Calculated properties

cubic copper (Cu) [Fm$\bar{3}$m], atomic Cl_ads on the (111) face, surface: vicinal (557) (no reconstruction), step: type A (close-packed, square microfacet), terrace width: 12.4 Å, coverage: 1 Cl per 7.6 Å of step, site: terrace-center fcc, coordination: 3 terrace Cu | PBEsol (remark: converged only to about 0.04 eV) | WF shift vs. the pristine surface 0.06 eV